Computed values

amorphous InGaZnO_x (In/Ga/Zn molar ratio 1/3/2), Zn atom (neighbours O at 2.02, 2.07, 2.12, 2.12 and 2.15 Å; nearest metal Zn at 3.02 Å; 4.41 Å from the defect) at interstitial H (charge 0; as H on metal; nearest metals Zn at 1.6 Å, Ga at 2.5 Å, Zn at 2.8 Å, Ga at 3.0 Å and In at 3.2 Å) by LAK on r2SCAN geometries (remark: a learned potential made the glass; the structure isn't a minimum in HSE06; the isotropic part lacks core polarization; this form is never the stable one in HSE06) => Fermi contact term a_iso for ⁶⁷Zn -5.3 MHz, smallest-magnitude principal value of the ⁶⁷Zn hyperfine tensor -4.7 MHz, ⁶⁷Zn hyperfine tensor eigenvalue of second-largest magnitude -5.2 MHz, ⁶⁷Zn hyperfine coupling Azz (largest-magnitude principal value) -6.1 MHz
Si(100)-(2×1), with one H on each dimer atom, surface Si atom (bonded to 3 Si, and to O of the adsorbate; level with the adsorbate-free surface's top heavy atom) beside reacted MeCHO (turned into C2H5O (with H from the slab, on Si)), coverage 0.85 per nm² by r2SCAN ΔSCF on r2SCAN+rVV10 geometries (remark: other products may be lower) => Si 2p3/2 XPS binding energy referred to the vacuum level of the surface before adsorption and calibrated to a single measured peak 104.66 eV, Si 2p3/2 binding energy shift relative to the substrate peak 0.81 eV, initial-state term of ΔEB(Si 2p3/2) relative to the substrate line 0.43 eV, final-state term of ΔEB(Si 2p3/2) relative to the substrate peak 0.38 eV
bixbyite In2O3 [Ia-3, no. 206], magnesium substitutional on indium (Mg_In), C2-symmetric In site, charge -1, no free-carrier scattering, 1e20 defects/cm³ by PBEsol (partly with r2SCAN force constants) + T-matrix and Boltzmann transport (remark: the same calculation in r2SCAN missed its lab check on dopants that give free carriers; the defect's scattering is probably a little low) => κ_lat at 300 K with the defect modeled as a pure force-constant perturbation 12.4 W/(m K)
HfCl4 adsorbed on fluorinated monoclinic ZrO2(001) with 7.5 bridging F per nm², coverage 0.93 per nm², intact by ωB97M-V//r2SCAN+rVV10 (remark: not checked against measurements) => adsorption energy (negative if bound) -2.58 eV
fully oxygen-covered TiN(111), with the O adatoms extending the N sublattice and a third of them carrying H, Xe atom (no bond to the surface) of reacted XeF2 (split into Xe (with no bond to the surface) and 2 × F (on Ti)), coverage 1.08 per nm² by r2SCAN on r2SCAN+rVV10 geometries (remark: an idealized termination; other products may be lower; the hole is probably overscreened in this small cell) => Q_Bader of Xe (final state, incl. core-hole charge) 0.89 e, number of electrons gained by the adsorbate on core-hole formation from Bader analysis, which overestimates the charge transfer 0.25
amorphous InGaZnO4, In atom (bonded to 5 O; 3.68 Å from the defect) at interstitial H (charge +1; as a hydroxyl; nearest metals Ga at 2.3 Å, Zn at 2.5 Å, Zn at 2.5 Å, In at 2.6 Å and Zn at 2.7 Å) by LAK on r2SCAN geometries (remark: such values missed their lab check, which had only other elements; a learned potential made the glass) => ¹¹⁵In NQCC (C_Q) 248 MHz
Zr atom adsorbed on the surface of a freestanding 1T-ZrS2 monolayer by HSE06 hybrid DFT (remark: such values missed their lab check) => ε(+1/+2) − Ev 1.03 eV, Ec − ε(+1/+2) 1.03 eV, absolute (+2/+1) transition level (vacuum level = 0) -6.08 eV, ε(0/+1) − Ev 1.42 eV, Ec − ε(0/+1) 0.63 eV, absolute (+1/0) transition level (vacuum level = 0) -5.69 eV
amorphous HfO2 surface bearing 6.7 OH groups per nm², ethanol adsorbed, 1.19 nm² cell, gas at 10 Pa by transition-state theory on HSE06-D3(BJ)//r2SCAN+rVV10 (remark: not checked against measurements; one patch of a glass that a learned potential made) => log10 θ_mol,eq (fractional, non-reactive) at 250 °C -2.8
W-for-Ru substitution at the Σ5 (310)[001] symmetric tilt grain boundary in RuAl of CsCl type, substituting for Ru 0.6 Å from the boundary plane, one solute atom per 0.84 nm² by r2SCAN meta-GGA (remark: not checked against measurements) => E_seg relative to a substitutional site in bulk RuAl (negative if bound) -0.36 eV
amorphous Ga-Zn oxide (Ga:Zn = 1:2), Zn atom (bonded to 4 O; 2.74 Å from the defect) at an O vacancy holding one H (charge +1; as H on metal; the missing O was bonded to 2 Ga and 2 Zn; nearest metals Ga at 1.7 Å, Zn at 2.5 Å, Zn at 2.7 Å, Zn at 3.4 Å and Ga at 3.6 Å) by r2SCAN meta-GGA (remark: not checked against measurements; a learned potential made the glass; includes a lasting rearrangement of the glass; without the cell's charged background, about 0.2 eV higher per unit of positive charge; with the core hole its sign may differ) => initial-state ΔBE(Zn 1s) vs. the Zn mean in the defect-free film 0.20 eV, initial-state ΔBE(Zn 1s) vs. the same atom without the defect 0.07 eV
coincidence interface of Mo(110) with β-Si3N4(0001), matched at 15:2 surface cells, rotated by 19.5°, Si3N4 strained by 3.6% and 1.5% by RPBE (remark: the same calculation in r2SCAN missed its lab check; an idealized interface; the partner is strained, as a thick film wouldn't be; a lower structure may exist) => interfacial work of adhesion 2.53 J m⁻², work of separation for a clean split at the interface, with no atoms transferred between the faces 2.65 J m⁻²
gaseous InMe3(NCMe)⁺, doublet, cation of: (acetonitrile)trimethylindium by ωB97X-D3(BJ) => E_ZPE 4.136 eV
monoclinic P21/c phase of HfO2 with 3.12 cat.% Ca, a compensating O-vacancy site fraction of 1.56% and an uncompensated one of 1.56%, stress-free, one quasi-random Hf31CaO62 cell by HSE06 on r2SCAN+rVV10 geometries (remark: not checked against measurements) => energy of the highest filled state with respect to the polar Pca2_1 phase's, with the anions as the alignment reference -0.18 eV, anion-aligned conduction band edge, with the polar Pca21 phase's conduction band edge as zero -0.05 eV
α-cristobalite SiO2(101) with 4.9 Q3 silanols (single Si-OH) per nm², reaction O-Hf(NEtMe)3* + N2H4 → O-Hf(NEtMe)2(NHNH2)* + HNEtMe (co-reactant's ligand exchange; following O-H* + Hf(NEtMe)4 → O-Hf(NEtMe)3* + HNEtMe; the grafted Hf is bonded to one O and one OH of the surface), 1.63 nm² cell by transition-state theory on r2SCAN+rVV10 (remark: this method missed its lab check on barriers; a barrierless path may exist; a higher saddle may lie on the way; a lower path may exist) => log10 of the rate in s⁻¹ per unoccupied site for gas-phase reactant at 1 Torr crossing the barrier at 200 °C -0.8, log10 of the rate in s⁻¹ per unoccupied site for gas-phase reactant at 1 Torr crossing the barrier at 300 °C -0.6, log10 of the rate in s⁻¹ per unoccupied site for gas-phase reactant at 1 Torr crossing the barrier at 400 °C -0.4, log10 of the rate constant in s⁻¹ from the adsorbed state at 100 °C -2.7, log10 of the rate constant in s⁻¹ from the adsorbed state at 200 °C 0.5, log10 of the rate constant in s⁻¹ from the adsorbed state at 300 °C 2.6
single N atom inserted into amorphous Ti42Si8N50, mean over cells, most stable site half filled in equilibrium with ideal N2 gas by r2SCAN meta-GGA (remark: not checked against measurements; the glass itself settled at a site, which makes this unsure; a most stable site has a host atom moved to another place, and a lower one may have been missed; a learned potential made the glass) => log₁₀ P (gas pressure P in bar) at 25 °C -70.3, log₁₀ P (gas pressure P in bar) at 100 °C -54.3, log₁₀ P (gas pressure P in bar) at 400 °C -26.1
corundum (Al2O3), magnesium–hydrogen defect pair (Mg_Al–H_i), charge +1, spin 1/2, about C1 symmetry, nucleus: H with 1 O at 0.99 Å, part of the defect, 2.35 Å from the atom with the most spin by PBEsol on HSE06 geometries (remark: this charge is never the stable one) => isotropic ¹H HFCC a_iso 0.10 MHz, ¹H dipolar hyperfine coupling T (A∥ = a_iso + 2T) 3.34 MHz, Voronoi spin population of the atom 0.000 electrons
H-covered Ru(0001) (θ = 1 ML, fcc sites), Xe atom (no bond to the surface) of reacted XeF2 (split into Xe (with no bond to the surface), F (on Ru) and HF (with H from the slab, with no bond to the surface)), coverage 0.99 per nm² by RPBE ΔSCF on r2SCAN+rVV10 geometries (remark: its lab check passed, but had no case like this; other products may be lower) => Xe 3d5/2 core-level binding energy relative to EF (calibrated against one experimental peak) 669.83 eV
amorphous oxide of In and Zn in the atomic ratio 1:3, Zn atom (bonded to 4 O; 3.31 Å from the defect) at an O vacancy (charge 0; the missing O was bonded to 2 In and 2 Zn; nearest metals In at 1.4 Å, Zn at 2.1 Å, In at 2.7 Å, Zn at 3.2 Å and Zn at 3.3 Å) by r2SCAN meta-GGA (remark: not checked against measurements; a learned potential made the glass; includes a lasting rearrangement of the glass; with the core hole its sign may differ) => initial-state ΔBE(Zn 1s) vs. the Zn mean in the defect-free film 0.16 eV, initial-state ΔBE(Zn 1s) vs. the same atom without the defect 0.01 eV
Ni3P [I-4, no. 82], r2SCAN structure by r2SCAN meta-GGA => ⟨vF⟩ 2.48 ×10⁵ m/s
gaseous SiMe3(NH2), name: aminotrimethylsilane by ωB97M-V//ωB97X-D3(BJ) => N 2p contribution to the hole orbital after ionisation without geometry relaxation 65 %, C 2p contribution to the hole orbital after ionisation without geometry relaxation 26 %, root-mean-square radius of the orbital emptied on vertical ionisation 1.8 Å
Si0.5Ge0.5(100)-(2×1), with one H on each dimer atom, etch step (*Si)2SiH2 + H(g) → (*Si)SiH3 + *Si• (H• breaking the Si-Si back bond; once the site has reacted with 1 H2), at a site with one Si that starts bonded to H at 1.49, H at 1.49, Si at 2.35 and Si at 2.35 Å, whose 2.35 Å bond breaks, 1.22 nm² cell by HSE06-D3(BJ)//r2SCAN+rVV10 (remark: not checked against measurements; one random arrangement of the alloy) => relative energy of the product (separated reactants = 0) -1.02 eV
toluene adsorbed on bare Cu(111), coverage 1.14 per nm², intact by r2SCAN+rVV10 => length of the shortest adsorbate-to-surface C-Cu bond 2.52 Å, largest C-C bond length change upon adsorption 0.010 Å
Al3Sc(111) slab with Al/Sc termination and a CH3O adsorbate layer, 1.16 nm² cell by r2SCAN+rVV10//rev-vdW-DF2 (remark: not checked against measurements) => ΔEf per adsorbate at θ = 0.9 nm⁻² (ref. CH4(g), H2O(g), H2(g)) -0.56 eV, ΔEf per adsorbate at θ = 3.4 nm⁻² (ref. CH4(g), H2O(g), H2(g)) -0.48 eV, ΔEf per adsorbate at θ = 5.2 nm⁻² (ref. CH4(g), H2O(g), H2(g)) -0.41 eV, ΔEf per adsorbate at θ = 6.9 nm⁻² (ref. CH4(g), H2O(g), H2(g)) -0.32 eV, ΔEf per adsorbate at θ = 8.6 nm⁻² (ref. CH4(g), H2O(g), H2(g)) -0.22 eV, ΔEf per adsorbate at θ = 10.3 nm⁻² (ref. CH4(g), H2O(g), H2(g)) -0.10 eV
gaseous HNO3⁺, doublet, in loosely held pieces, cation of: nitric acid by ωB97X-D3(BJ) => E_ZPE 0.615 eV, lowest harmonic vibrational wavenumber 131 cm-1, maximum harmonic vibrational wavenumber 3739 cm-1